{"compound": "one Pb atom on free-standing monolayer 1T-PtSe2 with one Pt vacancy", "system": "where it lands from below", "method": "r2SCAN+rVV10", "remark": "the atom pulls one of the sheet's from its place", "Pb Bader charge [e]": 0.76, "local magnetic moment on the Pb atom from Hirshfeld partitioning [Bohr magnetons]": 0.14, "N↑ − N↓ [Bohr magnetons]": 2, "nearest-neighbour Pb–Pt distance [Å]": 2.80}